Simulation summary

Ta2Co5AlB2 in P4/mbm / DFT (r2SCAN) / size of the Al NMR quadrupolar coupling CQ: 1.64 MHz / highest Al NQR frequency: 0.492 MHz / zz component of the B electric-field-gradient tensor in its principal axis system: -0.08 ×10²¹ V/m² / EFG asymmetry parameter η at the B site: 0.13 / size of the B NMR quadrupolar coupling CQ: 0.078 MHz / highest B NQR frequency: 0.039 MHz
triclinic C26H16N2S2 in P-1 / r2SCAN+rVV10 / size of the S NMR quadrupolar coupling CQ: 28.6 MHz / highest S NQR frequency: 15.4 MHz
BaAg2GeTeSe3 in P1 / r2SCAN+rVV10 / size of the Ge NMR quadrupolar coupling CQ: 6.20 MHz / highest Ge NQR frequency: 0.982 MHz / zz component of the Te electric-field-gradient tensor in its principal axis system: 44.6 ×10²¹ V/m² / EFG asymmetry parameter η at the Te site: 0.70
orthorhombic AlBa2LiSi2 in Ibam / DFT (r2SCAN) / size of the Ba NMR quadrupolar coupling CQ: 23.4 MHz / highest Ba NQR frequency: 12.9 MHz / zz component of the Al electric-field-gradient tensor in its principal axis system: 0.80 ×10²¹ V/m² / EFG asymmetry parameter η at the Al site: 0.77 / size of the Al NMR quadrupolar coupling CQ: 2.83 MHz / highest Al NQR frequency: 0.777 MHz
tetragonal Cu4ScTi2 in I4/mmm / DFT (r2SCAN) / size of the Ti NMR quadrupolar coupling CQ: 13.4 MHz / highest Ti NQR frequency: 2.88 MHz
Ni8Zn2In in C2/m / DFT (r2SCAN) / size of the In NMR quadrupolar coupling CQ: 31.2 MHz / highest In NQR frequency: 5.08 MHz
cubic BiK2RbSe3 in P2_13 / r2SCAN+rVV10 / size of the Bi NMR quadrupolar coupling CQ: 315 MHz / highest Bi NQR frequency: 52.5 MHz / zz component of the Se electric-field-gradient tensor in its principal axis system: 31.7 ×10²¹ V/m² / EFG asymmetry parameter η at the Se site: 0.08
monoclinic Cu2La2O5 in C2/m / r2SCAN+U / size of the Cu NMR quadrupolar coupling CQ: 21.5 MHz / highest Cu NQR frequency: 12.0 MHz
ScZr3 in P63/mmc / DFT (r2SCAN) / size of the Zr NMR quadrupolar coupling CQ: 23.5 MHz / highest Zr NQR frequency: 6.80 MHz
trigonal ordered Cs0.5Rb0.5Se0.5S0.5 in P3m1 / r2SCAN+rVV10 / size of the S NMR quadrupolar coupling CQ: 46.0 MHz / highest S NQR frequency: 23.0 MHz
tetragonal CuGaMnS4 in P4_122 / DFT (r2SCAN) / size of the Mn NMR quadrupolar coupling CQ: 3.72 MHz / highest Mn NQR frequency: 1.06 MHz / zz component of the Ga electric-field-gradient tensor in its principal axis system: -0.64 ×10²¹ V/m² / EFG asymmetry parameter η at the Ga site: 0.82 / size of the Ga NMR quadrupolar coupling CQ: 2.63 MHz / highest Ga NQR frequency: 1.45 MHz
trigonal O6SrTeTi in P-31c / DFT (r2SCAN) / size of the O NMR quadrupolar coupling CQ: 5.60 MHz / highest O NQR frequency: 1.67 MHz
tetragonal Ba2CoO6Ru in I4/mmm / r2SCAN+U / size of the Co NMR quadrupolar coupling CQ: 80.0 MHz / highest Co NQR frequency: 16.0 MHz / zz component of the Ru electric-field-gradient tensor in its principal axis system: -7.16 ×10²¹ V/m² / EFG asymmetry parameter η at the Ru site: 0.08 / size of the Ru NMR quadrupolar coupling CQ: 79.6 MHz / highest Ru NQR frequency: 23.9 MHz
trigonal NaO6TaTe in P-31c / DFT (r2SCAN) / size of the O NMR quadrupolar coupling CQ: 5.73 MHz / highest O NQR frequency: 1.70 MHz
monoclinic FeScSi2Ti in C2/m / DFT (r2SCAN) / size of the Ti NMR quadrupolar coupling CQ: 21.4 MHz / highest Ti NQR frequency: 4.29 MHz / zz component of the Fe electric-field-gradient tensor in its principal axis system: 3.75 ×10²¹ V/m² / EFG asymmetry parameter η at the Fe site: 0.24
hexagonal CuLaSb in P-6m2 / DFT (r2SCAN) / size of the Cu NMR quadrupolar coupling CQ: 6.30 MHz / highest Cu NQR frequency: 3.15 MHz / zz component of the Sb electric-field-gradient tensor in its principal axis system: -7.69 ×10²¹ V/m² / EFG asymmetry parameter η at the Sb site: 0.00 / size of the Sb NMR quadrupolar coupling CQ: 101 MHz / highest Sb NQR frequency: 30.3 MHz
tetragonal Au3LaSc2 in P4/mmm / DFT (r2SCAN) / size of the Sc NMR quadrupolar coupling CQ: 6.71 MHz / highest Sc NQR frequency: 1.44 MHz
tetragonal Al2FeRh4Zn in P4/mmm / DFT (r2SCAN) / size of the Zn NMR quadrupolar coupling CQ: 0.172 MHz / highest Zn NQR frequency: 0.051 MHz
trigonal CHfZr in P3m1 / DFT (r2SCAN) / size of the Zr NMR quadrupolar coupling CQ: 4.16 MHz / highest Zr NQR frequency: 1.25 MHz / zz component of the C electric-field-gradient tensor in its principal axis system: 0.18 ×10²¹ V/m² / EFG asymmetry parameter η at the C site: 0.00
VCrB4 in I-4m2 / DFT (r2SCAN) / size of the Cr NMR quadrupolar coupling CQ: 1.51 MHz / highest Cr NQR frequency: 0.771 MHz
tetragonal As2Ni4Yb in P4_2/mnm / DFT (r2SCAN) / size of the As NMR quadrupolar coupling CQ: 45.6 MHz / highest As NQR frequency: 24.6 MHz
triclinic C10H15N3OS in P-1 / r2SCAN+rVV10 / size of the S NMR quadrupolar coupling CQ: 37.1 MHz / highest S NQR frequency: 20.3 MHz
orthorhombic K2S2TeZr in Cmcm / r2SCAN+rVV10 / size of the Zr NMR quadrupolar coupling CQ: 35.6 MHz / highest Zr NQR frequency: 10.5 MHz / zz component of the Te electric-field-gradient tensor in its principal axis system: -1.93 ×10²¹ V/m² / EFG asymmetry parameter η at the Te site: 0.27 / zz component of the S electric-field-gradient tensor in its principal axis system: 0.60 ×10²¹ V/m² / EFG asymmetry parameter η at the S site: 0.22
monoclinic Ga6MgPd in C2/m / DFT (r2SCAN) / size of the Pd NMR quadrupolar coupling CQ: 76.2 MHz / highest Pd NQR frequency: 21.2 MHz
orthorhombic Mg14MnZr in Amm2 / DFT (r2SCAN) / size of the Mn NMR quadrupolar coupling CQ: 39.7 MHz / highest Mn NQR frequency: 11.8 MHz
monoclinic CsGeRbSSe2 in C2/m / r2SCAN+rVV10 / size of the Rb NMR quadrupolar coupling CQ: 8.94 MHz / highest Rb NQR frequency: 4.47 MHz / zz component of the Ge electric-field-gradient tensor in its principal axis system: -8.03 ×10²¹ V/m² / EFG asymmetry parameter η at the Ge site: 0.83 / size of the Ge NMR quadrupolar coupling CQ: 38.1 MHz / highest Ge NQR frequency: 5.98 MHz
monoclinic K2Li2NpTe4 in C2/m / r2SCAN+rVV10 / size of the Li NMR quadrupolar coupling CQ: 0.022 MHz / highest Li NQR frequency: 0.011 MHz
TaV6Mo2 in C2/m / DFT (r2SCAN) / size of the Mo NMR quadrupolar coupling CQ: 1.23 MHz / highest Mo NQR frequency: 0.332 MHz
tetragonal Au4InPdSr in I-4m2 / DFT (r2SCAN) / size of the In NMR quadrupolar coupling CQ: 227 MHz / highest In NQR frequency: 37.9 MHz
tetragonal IN3Rb2 in P4/mbm / r2SCAN+rVV10 / size of the I NMR quadrupolar coupling CQ: 37.2 MHz / highest I NQR frequency: 10.7 MHz
Zr4PdPt in P4/mcc / DFT (r2SCAN) / size of the Pd NMR quadrupolar coupling CQ: 89.9 MHz / highest Pd NQR frequency: 27.0 MHz
Sr2PaVS6 in P21/c / DFT (r2SCAN) / size of the V NMR quadrupolar coupling CQ: 8.11 MHz / highest V NQR frequency: 1.73 MHz